Formula & Case & Functional & Remark & Result \\
\hline
amorphous SiO2 with 4.1 OH per nm² & reaction Mo(CO)6 → Mo(CO)5* + CO at a full inhibitor layer of bis(dimethylamino)dimethylsilane (bound by SiMe2(NMe2)2 + H* → SiC4H12N* + C2H7N; 2.1 per nm²), less one molecule per cell,, 1.45 nm² cell & r2SCAN+rVV10 & one patch of a glass that a learned potential made; the reference layer relaxed to a lower form; the slab has a lower form & reacting Mo–O bond distance at the saddle point 3.10 Å; reacting Mo–C bond distance at the saddle point 3.22 Å \\
clean tungsten (110) surface & reaction [CHO2]* + MoCl5 → Cl* + [CHO2]MoCl4* at a full inhibitor layer of HCOOH (bound by HCOOH → CHO2* + ½ H2; 7.4 per nm²), slab cell with a surface area of 1.48 nm² & r2SCAN+rVV10 & - & reacting Mo–O bond distance at the saddle point 2.67 Å; reacting Mo–Cl bond distance at the saddle point 2.31 Å; reacting Cl–W bond distance at the saddle point 5.42 Å; reacting O–W bond distance at the saddle point 3.23 Å \\